{"formula": "TiHf3CN2", "sg": "I4mm", "xc": "optB88-vdW", "remark": "doubtful: it includes the strain energy of another functional's geometry", "ΔH_f [eV atom⁻¹]": -1.53}
{"formula": "Al6CuPt2", "sg": "P-3m1", "xc": "PET-OMAD-S (machine-learned potential)", "single-crystal elastic constant C44 [GPa]": 38.04, "Voigt-Reuss-Hill Poisson ratio ν_VRH": 0.330, "polycrystalline longitudinal sound velocity [km/s]": 4.934, "speed of sound (shear waves, polycrystal) [km/s]": 2.486, "elastic Debye temperature θ_D [K]": 325.1}